Simulation summary

crystal	functional	remark	ZPE-uncorrected reaction energy (electronic energies only) [eV]	ΔG_rxn (200 °C, each gas at 1 bar) [eV]	ΔG_rxn (300 °C, each gas at 1 bar) [eV]	ΔG_rxn (400 °C, each gas at 1 bar) [eV]
reaction MoH2Cp2(g) + 10 NH3(g) → Mo(s) + 10 HCN(g) + 16 H2(g)	RPBE//rev-vdW-DF2	this method missed its lab check, putting depositions too far uphill	18.89	5.67	3.65	1.59